crystal, symmetry, case, theory, remark, result, measured
CoPtNi2, P2/m, -, LAK, -, density of states within about 0.2 eV of the Fermi level 0.539 states/eV per atom; mean Fermi velocity 4.321 10⁵ m/s; spin polarisation near the Fermi level -48.17 %; largest spin moment on one atom 2.039 μB, -
PbSnF4, C2221, -2% biaxial strain in the (010) plane, PET-OMAD-S (machine-learned potential), -, volume 16.9 Å³/atom, -
GeSb2S4, -, "sheet, +0.5% biaxial strain in its plane", rev-vdW-DF2, doubtful, electron affinity 6.18 eV, -
Tl4O3, -, "sheet, +2% biaxial strain in its plane", HSE06@PBE, -, calculated smallest direct gap 2.095 eV, -
CrAgGeO4, P6_222, -, PBE+U, -, formation energy -1.58 eV/atom, -
ordered InTe0.25Se0.5S0.25, P3m1, -, PBE+D3(BJ), -, lattice constant a 4.072 Å; lattice constant c 16.64 Å; density 5.398 g/cm³; mean distance to the nearest neighbour 2.680 Å; shortest distance from S to its first shell of neighbours 2.587 Å; longest distance from S to its first shell of neighbours 2.587 Å, -
antiperovskite Fe3RhN, Pm-3m, -, LDA (VWN), -, density of states within about 0.2 eV of the Fermi level 1.122 states/eV per atom; spin polarisation near the Fermi level -19.65 %; largest spin moment on one atom 2.372 μB, -
ordered Sn0.5Si1.5GeC, P3m1, -, DFT (PBEsol), doubtful: it includes the strain energy of another functional's geometry, formation energy 0.15 eV/atom, -
FeCr4Li5O10, R-3m, -, PBE+U, -, largest spin moment on one atom 4.280 μB, -
wurtzite ZnO, P63mc, -, GW (G₀W₀@PBE), -, calculated smallest direct gap 1.886 eV, band gap = 3.2 eV (bulk)
ordered InGa0.5Al0.5Se3, -, ultrathin sheet, DFT (PBEsol), -, electron affinity 4.27 eV, -
ordered AlIn0.5Ga0.5O3, P-6m2, 6 GPa, mBJ, -, electron effective mass 0.42 m_e, -